{"formula": "gas-phase dissociation SnHMe2 → SnHMe + CH3", "xc": "B2GP-PLYP-D3(BJ)//ωB97X-D3(BJ)", "remark": "not checked against measurements", "0 K bond dissociation energy [eV]": 1.65}
{"formula": "the gas-phase dissociation GeMe3(NEtMe) → GeMe3 + NEtMe", "xc": "r2SCAN-D4//ωB97X-D3(BJ)", "remark": "not checked against measurements", "0 K bond dissociation energy [eV]": 2.89}
{"formula": "reaction LaF3(g) → LaF2(g) + F(g)", "xc": "r2SCAN-D4//ωB97X-D3(BJ)", "remark": "not checked against measurements", "0 K bond dissociation energy [eV]": 6.62}
{"formula": "the gas-phase dissociation Ru(allyl)I(CO)3 → RuI(CO)3 + allyl", "xc": "ωB97M-V//ωB97X-D3(BJ)", "remark": "not checked against measurements", "0 K bond dissociation energy [eV]": 2.51}
{"formula": "gas-phase dissociation W(NtBu) → W + NtBu", "xc": "B2GP-PLYP-D3(BJ)//ωB97X-D3(BJ)", "remark": "not checked against measurements; spin-contaminated; a ground state's spin is unsure", "0 K bond dissociation energy [eV]": 5.82}
{"formula": "gas-phase dissociation V(NEtMe)2 → V(NEtMe) + NEtMe", "xc": "PBE0-D3(BJ)//ωB97X-D3(BJ)", "remark": "not checked against measurements", "0 K bond dissociation energy [eV]": 3.07}
{"formula": "the gas-phase dissociation Si(O)MeF → Si(O)Me + F", "xc": "r2SCAN-D4//ωB97X-D3(BJ)", "remark": "not checked against measurements", "0 K bond dissociation energy [eV]": 6.29}
{"formula": "gas-phase dissociation GeCl3(Me-amd) → GeCl2(Me-amd) + Cl", "case": "Me-amd: N,N'-dimethylacetamidinato", "xc": "PBE0-D3(BJ)//ωB97X-D3(BJ)", "remark": "not checked against measurements", "0 K bond dissociation energy [eV]": 3.70}
{"formula": "the gas-phase dissociation BH3(PH3) → BH2(PH3) + H", "xc": "ωB97M-V//ωB97X-D3(BJ)", "remark": "not checked against measurements", "0 K bond dissociation energy [eV]": 3.94}
{"formula": "gas-phase dissociation PdCl2(PMe3) → PdCl(PMe3) + Cl", "xc": "B2GP-PLYP-D3(BJ)//ωB97X-D3(BJ)", "remark": "not checked against measurements", "0 K bond dissociation energy [eV]": 3.41}
{"formula": "Ni(OAc) + OAc dissociation channel of the isolated Ni(OAc)2 molecule", "xc": "B2GP-PLYP-D3(BJ)//ωB97X-D3(BJ)", "remark": "not checked against measurements; a ground state's spin is unsure", "0 K bond dissociation energy [eV]": 3.75}
{"formula": "TeCl + SiH3 dissociation channel of the isolated Te(SiH3)Cl molecule", "xc": "r2SCAN-D4//ωB97X-D3(BJ)", "remark": "not checked against measurements", "0 K bond dissociation energy [eV]": 2.38}
{"formula": "gas-phase dissociation SiH2(OMe)2 → SiH2(OMe) + OCH3", "xc": "ωB97M-V//ωB97X-D3(BJ)", "remark": "not checked against measurements", "0 K bond dissociation energy [eV]": 5.02}
{"formula": "MoF4 + NH2 dissociation channel of the isolated MoF4(NH2) molecule", "xc": "r2SCAN-D4//ωB97X-D3(BJ)", "remark": "not checked against measurements", "0 K bond dissociation energy [eV]": 3.14}
{"formula": "gas-phase dissociation InMe(OSiH3) → In(OSiH3) + CH3", "xc": "CCSD(T)//ωB97X-D3(BJ)", "remark": "not checked against measurements", "0 K bond dissociation energy [eV]": 0.48}
{"formula": "BCl3 + AsH3 dissociation channel of the isolated BCl3(AsH3) molecule", "xc": "CCSD(T)//ωB97X-D3(BJ)", "remark": "not checked against measurements", "0 K bond dissociation energy [eV]": -0.06}